Within PBEsol, In-substituted perovskite SrTiO₃ (1 In_Ti + 1 H_i per 4 f.u.) (lowest-energy configuration found, zero stress, space group P1, pseudocubic axes a ≤ b ≤ c, single-domain response at 0 K and constant strain) (remark: the same calculation in r2SCAN+rVV10 missed its lab check; a very soft mode makes the permittivity uncertain along one axis; functionals disagree over twofold along one direction; the cell is polar, so this may be a frozen ferroelectric's response; omits the quantum motion that keeps real SrTiO3 non-polar) is found to have an orientationally averaged static dielectric constant of 138, an εs along a of 64.1, a static κ along the b axis of 327 and a static relative permittivity along the c axis of 23.6.

Within HSE06, Sb on P's site in zinc-blende AlP (space group F-43m) (neutral) is found to have a direction-independent on-site spring constant k of antimony of 12.4 eV/Å².

the gas-phase reaction ReO3Me + NH3 → ReO3(NH2) + CH4 was studied in transition-state theory on CCSD(T)//PBE0-D3(BJ) (remark: not checked against measurements; the barrier from the reactants' complex may be much higher), where its log10(k′/s⁻¹), with k′ the pseudo-first-order rate constant at 100 Pa co-reactant and 200 °C equals -16.1, its log10(k′/s⁻¹), with k′ the pseudo-first-order rate constant at 100 Pa co-reactant and 300 °C equals -12.8 and its log10(k′/s⁻¹), with k′ the pseudo-first-order rate constant at 100 Pa co-reactant and 400 °C equals -10.4.

The reaction [CHO2]* + HfCl4 → Cl* + [CHO2]HfCl3* at a full inhibitor layer of HCOOH (bound by HCOOH → CHO2* + ½ H2; 6.7 per nm²) on bare Cu(111) (1.48 nm² cell) was studied in rev-vdW-DF2//r²SCAN+rVV10 (remark: not checked against measurements), where its TS energy relative to separated reactants equals -1.43 eV, its activation barrier from the adsorbed state equals 0.03 eV and its E(adsorbed products) − E(separated reactants) equals -1.89 eV.

The reaction Si-O + H2O → Si-OH + H-O of one molecule with one Si-O bond in amorphous-phase Na₂Si₂O₅ (3-bond average, typical sites) was studied in r²SCAN+rVV10 (remark: barely checked against measurements; a learned potential made the glass; probably about 0.2 eV too low, to judge by coupled cluster on molecules; the search is unsure in glasses with a metal; at some sites the attacked bond doesn't fully break; includes the molecule's move from another atom, where it may react more easily; at some sites a higher saddle may lie on the way), where its activation energy relative to the molecule's lowest-energy state next to the bond equals 1.52 eV.

Within r2SCAN, regular Hf-O bond near the a-HfO₂/a-SiO₂ interface (2.1 Å into the amorphous HfO2 from interface 1, total charge 0, reaction: among the atoms of Hf-O + H2O, a step that breaks Hf-O, Hf-O, Hf-O and O-H and forms Hf-O, Hf-O, Hf-O, Hf-O, Hf-O and O-H) (remark: one path at one site in one model; a more direct path may be much lower; only H's modes are counted; not checked against measurements) is found to have a zero-point energy contribution to the forward reaction barrier for hydrogen (¹H) of -0.147 eV, a ZPE correction to the forward barrier (D) of -0.104 eV, a ZPVE correction to the reverse reaction barrier with H of -0.147 eV, a zero-point correction to the reverse barrier with deuterium of -0.104 eV, a ΔZPE of reaction for H of -0.001 eV and a reaction ZPE change, products minus reactants, with D of 0.000 eV.

Within r²SCAN-D4//ωB97X-D3(BJ), ion-pair production in the gas phase (e + TaClBr → TaCl⁺ + Br⁻ + e) (remark: not checked against measurements; a ground state's spin is unsure) is found to have a reaction threshold energy from thermochemistry at 0 K of 8.63 eV.

the gas-phase abstraction Ru(PhEt)(chd) + H → Ru(cyclo[CH2CHCHCHCHCH])(PhEt) + H2 (PhEt: ethylbenzene, chd: 1,3-cyclohexadiene) was studied in ωB97X-D3(BJ), where its ΔS‡(298 K, 1 bar) relative to separated reactants on the doublet surface equals -102.7 J/(mol K) and its ZPVE term in the enthalpy barrier for the doublet channel with respect to infinitely separated reactants equals -6.4 kJ mol⁻¹.

TiO₂ in the rutile structure with Y on 2 of the Ti sites and 1 O site left vacant in 8 formula units (pseudomorphic (101) film on SnO₂, lowest-energy arrangement identified, space group P1, parent rutile axes, single-domain constant-strain response at 0 K) was studied in PBEsol (remark: the same calculation in r2SCAN+rVV10 missed its lab check; undoped rutile TiO2 comes out much too soft), where its minimum eigenvalue of the total (electronic + ionic) dielectric tensor equals 14.2, its median eigenvalue of the static permittivity tensor εs equals 44.3 and its largest principal component of the total (electronic + ionic) static dielectric tensor equals 50.7.

Within r²SCAN-D4//ωB97X-D3(BJ), the gas-phase ion-pair formation e⁻ + Ge(OMe)4 → Ge(OMe)3⁻ + OCH3⁺ (rearranged) + e⁻ (remark: not checked against measurements) is found to have a reaction threshold energy from thermochemistry at 0 K of 8.55 eV.

gaseous SeOCl⁻ (triplet, anion of: chlorooxoselenium) was studied in ωB97M-V//ωB97X-D3(BJ) (remark: a ground state's spin is unsure), where its singlet–triplet electronic energy gap (ES − ET) equals 0.04 eV.

interstitial H in amorphous InGaZnO4 (cooled at 270 K/ps) (168-atom sample no. 4, Fermi level at the conduction band minimum, against ½H2) was studied in HSE06 (relaxed in HSE06) (remark: a learned potential made the glass; not checked against measurements; includes a lasting rearrangement of the glass), where its formation energy of the charge -1 defect at its most stable site as an OH group with two electrons trapped alongside equals -0.61 eV.

Within r2SCAN, Si3Ge (P-4m2) with P on 6.25% of the Ge sites (7.5×10²⁰ cm⁻³) (ordered alloy, periodic array of neutral dopants, at the undoped r2SCAN lattice, no spin-orbit coupling) (remark: not checked against measurements; the sampled k-points may miss some valleys) is found to have a Fermi energy above the conduction band edge for jellium doping of the pure host to the same electron density of 0.397 eV.

polar orthorhombic (Pca21) HfO2 with Al on 6.25% of the cation sites and compensating vacancies on 1.56% of the O sites, with the dopants filling adjacent cation planes in turn, normal to the polar phase's b axis (stress-free, Hf30Al2O63 cell, uniform polarization reversal with oxygen crossing the cation planes, through Pbcm) was studied in r2SCAN (remark: not checked against measurements), where its polarisation switching barrier equals 187.4 meV per formula unit, its relative energy of the reversed state (initial state = 0, dopants not redistributed) equals 0.0 meV per formula unit and its ferroelectric polarization Ps along c, half of the total reversal 2P_s equals 76.1 μC/cm².

Within HSE06, Ta on W's site beside an adatom of H in free-standing monolayer 2H-WS2 (remark: a charge is only barely stable) is found to have a stable charge state at midgap Fermi level of 0.00 e, a q_max (stable charge states) of 0.00 e and a smallest stable q (signed) of -1 e.

gaseous CHFCHCH2 was studied in ωB97M-V//ωB97X-D3(BJ) (remark: not checked against measurements), where its IP_ad equals 7.79 eV.